{"compound": "CdO", "space_group": "F-43m", "system": "(110) surface, 7.3 Å film", "method": "PBE+D3", "γ_surf [J/m2]": 1.1, "experiment": "CdO (Fm-3m): mean surface energy 0.5 J/m² (rough surface enthalpy from heat of dissolution of powder, heat of solution calorimetry)"}
{"compound": "lanthanum aluminum germanide (LaAlGe)", "space_group": "I41md", "system": "(110) slab, 4.5 Å thick film", "method": "LDA", "γ_surf [J/m2]": 1.2}
{"compound": "BiRbO2", "space_group": "C2/c", "system": "(001) slab, 10.1 Å thick film", "method": "GGA-PBEsol", "remark": "doubtful: it includes the strain energy of another functional's geometry", "γ_surf [J/m2]": 0.4}
{"compound": "IrNa4O4", "space_group": "I4/m", "system": "(001) slab, 7.0 Å thick film", "method": "PW91", "remark": "doubtful: it includes the strain energy of another functional's geometry", "γ_surf [J/m2]": 0.5}
{"compound": "NaZnAs", "space_group": "P4/nmm", "system": "(100) surface, 10.3 Å film", "method": "PBE+D3(BJ)", "remark": "doubtful: it includes the strain energy of another functional's geometry", "γ_surf [J/m2]": 0.8}
{"compound": "Mg", "space_group": "R-3m", "system": "(0001) surface, 20.8 Å film", "method": "EAM (force field)", "γ_surf [J/m2]": 0.4, "experiment": "Mg (P63/mmc): mean surface energy 0.79 J/m²"}
{"compound": "AlGaAsSb", "space_group": "P3m1", "system": "(11-20) slab, 4.2 Å thick film", "method": "LDA", "remark": "doubtful: it includes the strain energy of another functional's geometry", "γ_surf [J/m2]": 0.6}
{"compound": "Co2GaAl", "space_group": "P4/mmm", "system": "(110) surface, 8.1 Å film", "method": "SevenNet-l3i5 (machine-learned potential)", "γ_surf [J/m2]": 1.6}
{"compound": "ordered Zr0.5Hf0.5O2", "space_group": "I-4m2", "system": "(100) slab, 4.0 Å thick film", "method": "GGA-PBEsol", "remark": "doubtful: it includes the strain energy of another functional's geometry", "γ_surf [J/m2]": 0.9}
{"compound": "fluorite-type nickel disilicide", "system": "(110) slab, 11.5 Å thick film", "method": "PET-OMat-S (machine-learned potential)", "γ_surf [J/m2]": 1.1}
{"compound": "Ta2NbN3", "space_group": "Ima2", "system": "(010) surface, 4.5 Å film", "method": "GGA-PBE", "remark": "doubtful: it includes the strain energy of another functional's geometry", "γ_surf [J/m2]": 3.3}
{"compound": "TiSi", "space_group": "Cmmm", "system": "(100) surface, 7.2 Å film", "method": "GGA-PBE", "remark": "doubtful: it includes the strain energy of another functional's geometry", "γ_surf [J/m2]": 1.5}
{"compound": "quartz (silica)", "space_group": "P3121", "system": "(10-10) slab, 15.9 Å thick film", "method": "Tersoff (force field)", "γ_surf [J/m2]": 2.5, "experiment": "surface energy 1.03 J/m² (quartz, single crystal, (10-10) face, fracture surface energy)"}
{"compound": "PdSe2", "space_group": "Pa-3", "system": "(110) surface, 9.0 Å film", "method": "optB88-vdW", "remark": "doubtful: it includes the strain energy of another functional's geometry", "γ_surf [J/m2]": 0.7}
{"compound": "B82-Zr2Al", "space_group": "P63/mmc", "system": "(11-20) surface, 9.7 Å film", "method": "GGA-PBE", "remark": "doubtful: it includes the strain energy of another functional's geometry", "γ_surf [J/m2]": 1.8}
{"compound": "WGeSi", "space_group": "Cmcm", "system": "(001) slab, 4.6 Å thick film", "method": "GGA-PBE", "γ_surf [J/m2]": 1.8}
{"compound": "eta-Hf3N2", "space_group": "R-3m", "system": "(11-20) surface, 6.4 Å film", "method": "PET-MAD-S 1.6 (machine-learned potential)", "γ_surf [J/m2]": 2.6}
{"compound": "byströmite (magnesium antimonate)", "system": "(100) slab, 7.1 Å thick film", "method": "GGA-PBE", "γ_surf [J/m2]": 1.1}
{"compound": "PtCoGeSi", "space_group": "P4mm", "system": "(110) surface, 4.6 Å film", "method": "LDA", "remark": "doubtful: it includes the strain energy of another functional's geometry", "γ_surf [J/m2]": 1.2}
{"compound": "orthorhombic nickel germanide", "space_group": "Pnma", "system": "(001) slab, 8.8 Å thick film", "method": "LDA", "remark": "doubtful: it includes the strain energy of another functional's geometry", "γ_surf [J/m2]": 1.9}
{"compound": "Ni2Co", "space_group": "P-3m1", "system": "(0001) slab, 6.0 Å thick film", "method": "r²SCAN", "remark": "doubtful: it includes the strain energy of another functional's geometry", "γ_surf [J/m2]": 1.9}
{"compound": "rock salt magnesium sulfide", "space_group": "Fm-3m", "system": "(110) slab, 14.6 Å thick film", "method": "PBEsol+D3(BJ)", "remark": "doubtful: it includes the strain energy of another functional's geometry", "γ_surf [J/m2]": 1.5}
{"compound": "NiPtTe2", "space_group": "P-3m1", "system": "(10-10) slab, 3.6 Å thick film", "method": "MACE-MPA-0 (machine-learned potential)", "γ_surf [J/m2]": 0.4}
{"compound": "SnPbS2", "space_group": "R-3m", "system": "(11-20) slab, 8.4 Å thick film", "method": "PET-OMAD-S (machine-learned potential)", "γ_surf [J/m2]": 0.3}